Formula & Space group & Case & Method & Remark & Result \\
\hline
Al$_{4}$SiO$_{8}$ & No. 12 & (001) surface plane, 22.1 Å film & RPBE & - & conduction band minimum below the vacuum level 3.65 eV \\
NaLuS$_{2}$ & No. 166 & point defect As$_{S}$, 1 in 14 & r2SCAN & - & energy of substitution 3.53 eV \\
NiAl$_{7}$ & No. 187 & (11-20) surface plane, 5.7 Å film & EAM (force field) & - & surface energy σ 1.14 J/m² \\
ordered Hf$_{0.5}$Zr$_{0.5}$O$_{2}$ & No. 7 & (010) surface plane, 15.7 Å film & PBE & - & calculated electronic band gap 3.78 eV \\
Pd$_{5}$PtGe$_{3}$ & No. 38 & (010) surface plane, 11.5 Å film & PBE & - & calculated electronic band gap 0.00 eV \\
Rb$_{3}$Bi & - & (0001)-oriented film, about 12 Å thick, with Cs for the outermost Rb & HSE03 & - & valence band maximum below the vacuum level 2.12 eV \\
MnZnSe2 & R3m & neutral Zn vacancy, 28-atom cell & PBEsol & not the ground state & mean outward relaxation of the nearest neighbours around the defect -0.062 Å; maximum change in position of a host atom 0.107 Å \\
Si$_{7}$C & No. 2 & point defect B$_{C}$, 1 in 4 & PBEsol & doubtful: it relaxed to a cell whose proportions differ from the given one's by over 8% & energy of substitution -0.76 eV \\
ordered AlAs$_{0.25}$P$_{0.75}$ & No. 215 & - & PET-OMat-S (machine-learned potential) & - & Voigt–Reuss–Hill shear modulus 44.97 GPa; Young's modulus (Voigt–Reuss–Hill average) 113.3 GPa; highest Γ-point phonon frequency of the simulation cell 415.6 cm⁻¹; AlP–AlAs mixing energy (F-43m endmembers as reference) 4.913 meV/atom; Poisson's ratio (Voigt–Reuss–Hill average) 0.260; Vickers hardness predicted by an empirical model 6.790 GPa \\
rock-salt GdN & - & (001) surface plane, 9.8 Å film & LDA & - & N(E) within ~0.2 eV of E$_{F}$ 0.032 states/eV per atom; electron spin polarization in an energy window around E$_{F}$ 48.97 %; maximum local spin moment 6.799 μ_B \\
LiSbTe$_{2}$ & No. 164 & (11-20) surface plane, 4.3 Å film & HSE06@PBE & - & calculated electronic band gap 1.44 eV \\
MgScPtSi & No. 186 & (10-10) surface plane, 7.5 Å film & PBEsol & - & WF 3.34 eV \\
ordered W$_{0.375}$Mo$_{0.625}$N & No. 187 & - & r2SCAN & - & N(E) within ~0.4 eV of E$_{F}$ 0.364 states/eV per atom \\
ordered Ge$_{1.5}$Si$_{1.5}$N$_{4}$ & No. 6 & point defect C$_{N}$ (site 7 of 8), 1 in 16 & PBE+D3 & - & net spin magnetic moment per cell 1 μ_B; maximum local spin moment 0.237 μ_B \\
Hf$_{5}$ZrTiN$_{7}$ & No. 160 & - & PET-OMat-S (machine-learned potential) & - & elastic stiffness coefficient c$_{44}$ 167.4 GPa; Poisson's ratio (Voigt–Reuss–Hill average) 0.265 \\
LiAlO$_{2}$ & No. 92 & (001) surface plane, 11.0 Å film & PBE0@PBE & - & calculated min. direct gap 6.319 eV \\
Sc$_{2}$SeTe$_{2}$ & No. 166 & nanosheet, 2 layers & optB86b-vdW & doubtful: the gap is so narrow that the bands may be crossed or inverted & calculated min. direct gap 0.912 eV \\
Ta6Mo & C2/m & (001) surface, 7.2 Å film & PBEsol & - & N(E) within ~0.2 eV of E$_{F}$ 1.062 states/eV per atom \\
Cd$_{3}$SeTe$_{2}$ & No. 44 & (010) surface plane, 13.8 Å film & PBEsol & - & conduction band minimum below the vacuum level 4.37 eV \\
Cu$_{6}$As$_{2}$P$_{3}$Br$_{3}$ & No. 146 & point defect Pb$_{As}$ (site 1 of 2), 1 in 4 & PBE & doubtful & net spin magnetic moment per cell 0.366 μ_B; maximum local spin moment 0.023 μ_B \\
Ga$_{4}$NP$_{3}$ & No. 115 & neutral point defect P$_{i}$, 32-atom cell & r²SCAN+D4 & - & calculated largest E$_{g}$ near the Fermi energy 0.533 eV; calculated highest occupied to lowest unoccupied eigenvalue gap 0.533 eV \\
Ta$_{2}$O$_{5}$ & No. 59 & (010) surface plane, 13.1 Å film & PET-OMAD-S (machine-learned potential) & doubtful & surface energy σ 0.77 J/m² \\
YCl$_{3}$ & No. 12 & nanosheet, 2 layers & HSE06@PBE & - & conduction band minimum below the vacuum level 2.85 eV \\
BaSrSi4 & P2/m & As substituting for Si (site 1 of 2), 1 in 16 & MS2 & doubtful: it includes the strain energy of another functional's geometry & energy of substitution -0.03 eV \\